DFT results

formula; symmetry; theory; formation energy [eV/atom]; lab value
Mg1 Ni2 O4; Imma; r2SCAN+U; -1.60; -
Cr1 Cu1 O4; P21/m; r2SCAN+rVV10; -1.48; -
Ir1 Sb1 Te1; P213; r2SCAN+rVV10; -0.48; -
Ca15Ti15Tc2O48; P1; r²SCAN; -3.29; -
Hg4 S3 Se1; Pmn21; r2SCAN+rVV10; -0.20; -
GaAlTe2; Cm; r2SCAN+rVV10; -0.44; -
K1 O1 Sc2 Te2; P4/mmm; r²SCAN; -2.02; -
Cu1 Ga2 O4; P21/m; r2SCAN+U+rVV10; -1.77; Cu1 Ga2 O4 (Fd-3m): formation enthalpy = -1228 kJ/mol (298 K)
Ac1 Br1 Te1; Pnma; r²SCAN; -2.10; -
Ta3Ru8Al3Sn2; Pm-3m; r²SCAN; -0.63; -
K1 La1 O5 Te1; Pnma; r²SCAN; -2.15; -
As1 Cd3 P1 Se2 Sn1; Pmm2; HSEsol; -0.43; -